DFT results

* V2S (space group P4/nmm): DFT-LDA DOS within ~0.4 eV of E_F 0.741 states/eV per atom
* Nb5W3 (space group P4/mmm), neutral W on the Nb site (site 2 of 3), 32-site supercell: r2SCAN meta-GGA DOS within ~0.4 eV of E_F 0.853 states/eV per atom
* TiSi4TaC6 (space group P3m1), neutral C vacancy defect (site 4 of 6), 48-site supercell: DFT (PBEsol) DOS within ~0.4 eV of E_F 0.225 states/eV per atom
* Ti2Cr2CN3 (space group R-3m), neutral C-on-N antisite (next to 6 Ti), 32-atom cell: r2SCAN meta-GGA DOS within ~0.4 eV of E_F 0.470 states/eV per atom, spin polarization near the Fermi level 40.49 %, net spin magnetic moment per cell 19.18 Bohr magnetons, maximum spin magnetic moment on a single atom 2.358 Bohr magnetons
* RhPdCu6 (space group P4/mmm), neutral Rh-on-Cu antisite (next to 8 Cu, 2 Pd and 2 Rh), 32-atom cell: r²SCAN+SOC DOS within ~0.4 eV of E_F 0.687 states/eV per atom
* Hf3Co4Ge2Si2 (space group C2/m): DFT (PBEsol) DOS within ~0.4 eV of E_F 0.644 states/eV per atom
* Cr2Al3 (space group P4_132): DFT (PBEsol) DOS within ~0.4 eV of E_F 0.796 states/eV per atom
* Ta5Si3 (space group Fmmm), Al substituting for Si (10-fold site), 1 in 12: DFT (PBEsol) DOS within ~0.4 eV of E_F 0.337 states/eV per atom
* HfVW2O10 (space group Cm): DFT (PBEsol) DOS within ~0.4 eV of E_F 0.214 states/eV per atom, spin polarization near the Fermi level 28.94 %, maximum spin magnetic moment on a single atom 0.406 Bohr magnetons
* TaW2MoSe8 (space group P-6m2), neutral Mo-on-Se antisite (site 2 of 4), 36-atom cell: HSE06 hybrid DFT DOS within ~0.4 eV of E_F 0.310 states/eV per atom
* HfRh6Si4 (space group P-6m2): TM DOS within ~0.4 eV of E_F 0.410 states/eV per atom
* CaRh4P3 (space group P4/mmm), Pt substituting for Rh, 1 in 16: TM DOS within ~0.4 eV of E_F 0.395 states/eV per atom
* CaPtSn (space group P31m), Zn substitutional on Sn, 1/9 substitution: r2SCAN meta-GGA DOS within ~0.4 eV of E_F 0.431 states/eV per atom
* Ru2PtAl3 (space group Cmmm), neutral N at an interstitial site, 24-site supercell: DFT-LDA DOS within ~0.4 eV of E_F 0.172 states/eV per atom
* L21 NbRu2Al, Zn substitutional on Ru, 1/16 substitution: rVV10 DOS within ~0.4 eV of E_F 0.206 states/eV per atom
* Nb6W (space group C2/m): r2SCAN meta-GGA DOS within ~0.4 eV of E_F 1.193 states/eV per atom
* AlB2-type VB2 (space group P6/mmm), Te substituting for B, 3.12% Te: mBEEF DOS within ~0.4 eV of E_F 0.455 states/eV per atom
* MoP (space group Pnma): HSEsol DOS within ~0.4 eV of E_F 0.359 states/eV per atom
* TiFe4In (space group F-43m), Sc substituting for Ti, 1 in 4: r2SCAN meta-GGA (remark: doubtful) DOS within ~0.4 eV of E_F 0.780 states/eV per atom, spin polarization near the Fermi level -35.84 %, net spin magnetic moment per cell 32.59 Bohr magnetons, maximum spin magnetic moment on a single atom 2.503 Bohr magnetons
* ordered Hf0.75Zr0.25SeTe (space group P3m1): rev-vdW-DF2 DOS within ~0.4 eV of E_F 0.262 states/eV per atom
* GeSi7C7Sn (space group R3m), As substitutional on C (site 4 of 7), with 3.57% arsenic: r2SCAN meta-GGA DOS within ~0.4 eV of E_F 0.093 states/eV per atom
* HfCu4Zn4 (space group I4/mmm): HSE06 hybrid DFT DOS within ~0.4 eV of E_F 0.268 states/eV per atom
* B2 NiMn (space group Pm-3m), Zn substitutional on Mn, with 25% zinc: AM05 DOS within ~0.4 eV of E_F 0.720 states/eV per atom, spin polarization near the Fermi level -30.23 %, net spin magnetic moment per cell 13 Bohr magnetons, maximum spin magnetic moment on a single atom 3.256 Bohr magnetons
* Sr2Ir2GaSi (space group P4mm), neutral Ar at an interstitial site, 24-site supercell: v2-sregTM DOS within ~0.4 eV of E_F 0.470 states/eV per atom